Calculated properties

Formula & Space group & System & Functional & Remark & Substitutional energy [eV] \\
\hline
tungsten mononitride & P6$_3$/mmc & W-site Sb (site 2 of 2), 1/16 substitution & PBEsol & doubtful & 3.87 \\